DFT results

We ran RPBE on Ta substituting for Co at the coincidence interface of Si-terminated CoSi2(111) with N-terminated WC-type TaN(0001) (1 solute per 0.86 nm², 7:12 surface unit cell match, twist angle 10.9°, TaN strain -2.2% and -2.2%) (remark: the same calculation in r2SCAN missed its lab check; an idealized interface, with no sites tried inside the TaN; may depend strongly on the coverage; a lower structure may exist; the clean interface may be only metastable; the conductor would break within itself first; the fracture surfaces are metastable) and found that its Rice-Wang change in work of separation per solute atom, solute on the TaN fracture surface (negative if embrittling) is 0.04 eV.
We ran PBEsol on Cr-segregated Mo(110)/3C-SiC(111) coincidence interface, Si-terminated (1 solute per 0.84 nm², 6:5 surface unit cell match, twist angle 19.5°, SiC strain 2.3% and 0.2%) (remark: the same calculation in r2SCAN missed its lab check; an idealized interface, with no sites tried inside the SiC; includes a transfer of charge that parted faces wouldn't have) and found that its Rice-Wang change in work of separation per solute atom, solute on the SiC fracture surface (negative if embrittling) is 0.03 eV.
When interstitial O at the metastable form of the Σ5 (310)[001] symmetric tilt grain boundary in θ-CuAl2 (one solute atom per 0.91 nm²) is calculated with RPBE (remark: not checked against measurements; a lower structure may exist; the fracture surfaces are metastable), the ΔW_sep per solute atom (Rice-Wang), solute at the most stable site of either fracture surface, negative for embrittlement is -0.33 eV.
When interstitial O at the Σ3 (112)[1-10] symmetric tilt grain boundary in rock-salt TiN (0.88 nm² per solute atom) is calculated with r2SCAN (remark: not checked against measurements), the ΔW_sep per solute atom (Rice-Wang), solute at the most stable site of either fracture surface, negative for embrittlement is -1.94 eV, the Δ(2γ_int), solute at its most stable site on either fracture surface is -0.35 J/m² and the surface segregation energy from an interstitial site in bulk TiN, solute at its most stable site on either fracture surface (negative if bound) is -7.54 eV.
When Bi at the Σ11 (332)[1-10] symmetric tilt grain boundary of fcc Cu (1.20 nm² per solute atom) is calculated with PBEsol (remark: only its sign in r2SCAN was checked against measurements), the Rice-Wang ΔW_sep per solute, no solute migration to a better surface site after cleavage (< 0 embrittling) is -1.38 eV.
We ran RPBE on the B-for-Si substitution at the coincidence interface of Ti(0001) on tetragonal MoSi2(110) (A = 0.71 nm² per solute, coincidence lattice of 4:9 surface meshes, azimuthal rotation 0.1°, Ti strained by 2.8% and 2.5%) (remark: the same calculation in r2SCAN missed its lab check; an idealized interface, with no sites tried inside the Ti; a lower structure may exist; a lower, rearranged form isn't counted; the conductor would break within itself first) and found that its Rice-Wang change in work of separation per solute atom, solute on the MoSi2 fracture surface (negative if embrittling) is 0.70 eV.
When Pt at the Cu(111)/Ta2N(0001) coincidence interface (trigonal Ta2N, Ta-terminated) (1 solute per 0.72 nm², 13:9 surface unit cell match, twist angle 13.9°, Ta2N strain -1.2% and -1.2%) is calculated with RPBE (remark: the same calculation in r2SCAN missed its lab check; an idealized interface, with no sites tried inside the Ta2N; the conductor would break within itself first), the Rice-Wang change in cleavage work per impurity atom (negative when embrittling), impurity left on the Cu side of the cleaved interface is 0.25 eV.
We ran RPBE on chromium at the Σ13 (510)[001] symmetric tilt boundary of body-centered cubic Mo (0.76 nm² per solute atom) (remark: only its sign in r2SCAN was checked against measurements) and found that its ΔW_sep per solute atom (Rice-Wang), solute at the most stable site of either fracture surface, negative for embrittlement is -0.08 eV.
We ran RPBE on the As-for-Si substitution at the coincidence interface of Ru(0001) on tetragonal MoSi2(110) (A = 1.24 nm² per solute, coincidence lattice of 7:19 surface meshes, azimuthal rotation 4.2°, Ru strained by 1.6% and 1.3%) (remark: the same calculation in r2SCAN missed its lab check; an idealized interface, with no sites tried inside the Ru; the conductor would break within itself first) and found that its Rice-Wang change in work of separation per solute atom, solute on the MoSi2 fracture surface (negative if embrittling) is -0.57 eV.
We ran PBEsol on an Mn atom replacing Mo at the coincident-lattice interface between tetragonal MoSi2(110) and the Si-terminated (111) face of 3C-SiC (1 solute per 0.71 nm², 4:9 surface unit cell match, twist angle 0.1°, SiC strain -2% and -2.3%) (remark: the same calculation in r2SCAN missed its lab check; an idealized interface, with no sites tried inside the SiC) and found that its Rice-Wang change in work of separation per solute atom, solute on the MoSi2 fracture surface (negative if embrittling) is 0.44 eV.
We ran r2SCAN on Ni solute at the CSL-matched Mo(110)‖Ru(0001) interface (A = 1.05 nm² per solute, coincidence lattice of 15:16 surface meshes, azimuthal rotation 24.7°, Ru strained by 3% and 0.9%) (remark: this method missed its lab check; an idealized interface, with no sites tried inside the Ru) and found that its Rice-Wang change in cleavage work per impurity atom (negative when embrittling), impurity left on the Ru side of the cleaved interface is 0.51 eV and its Δ(2γ_int), solute on the Ru fracture surface is 0.08 J/m².
We ran RPBE on O at the coincidence interface of Cu(111) with Mo(110) (one solute atom per 1.11 nm², matched at 10:8 surface cells, rotated by 5.3°, Mo strained by 0.3% and -1.7%) (remark: the same calculation in r2SCAN missed its lab check; an idealized interface, with no sites tried inside the Mo; the conductor would break within itself first) and found that its Rice-Wang change in cleavage work per impurity atom (negative when embrittling), impurity left on the Mo side of the cleaved interface is -2.58 eV.